First-principles data

In4Br3Cl, two-dimensional (2D) nanosheet; WC (remark: doubtful: it includes the strain energy of another functional's geometry); mixing energy relative to isostructural InCl and InBr sheets 5.156 meV atom⁻¹
In4BrCl3, sheet; PET-OMat-S (machine-learned potential) (remark: doubtful: the cell and its end members may not have kept one structure); mixing energy relative to isostructural InCl and InBr sheets 4.607 meV atom⁻¹